Simulation summary

formula, symmetry, system, functional, remark, result
NbW₂Mo₉, Immm, -0.75% (010) biaxial strain, DFT-PBEsol, -, DOS within ~0.4 eV of EF 0.577 states/eV per atom; strain-induced change in total energy 2.609 meV/atom; mean in-plane normal stress in the tension-positive convention -3.531 GPa
ZnAgAsO₄, Cmcm, -, DFT-PBEsol, doubtful, mean high-frequency relative permittivity 4.807; static refractive index n(0) averaged over directions 2.192